First-principles data

Compound  Case  Functional  Remark  Helium partial charge from Bader analysis [e]  Maximum displacement magnitude among the glass matrix atoms [angstrom]  Strain energy stored in the glass [eV]
MgSiO3 in the amorphous state  one He atom, at one cell's lowest site, centred 2.35 Å from the nearest atom of the undisturbed glass, closest contact He to Mg 2.35 Å, at rest  r2SCAN+rVV10  a learned potential made the glass  -0.02  0.04  0.01